crystal	symmetry	case	method	result
ZrTaSiSn	Pmmm	at 12 GPa	DFT-PBE	lattice constant a 3.765 Å; lattice constant b 4.714 Å; lattice constant c 8.007 Å; density 9.792 g/cm³; mean distance to the nearest neighbour 2.737 Å; mean distance from the Sn site to its 12 nearest neighbours 2.952 Å
TiNbB4	P6/mmm	-	DFT-r2SCAN	lattice constant a 3.065 Å; lattice constant c 6.537 Å; density 5.747 g/cm³; mean distance to the nearest neighbour 1.983 Å